Calculated properties

ordered Hf1.25Zr0.75O (Cm, monoclinic) by DFT (r2SCAN) => mean bond length at the Zr site for 3-fold coordination 2.288 angstrom, mean bond length at the Hf site for 3-fold coordination 2.273 angstrom
ordered Hf1.25Zr0.75S (Cm, monoclinic) by DFT (r2SCAN) => mean bond length at the Zr site for 3-fold coordination 2.597 angstrom, mean bond length at the Hf site for 3-fold coordination 2.590 angstrom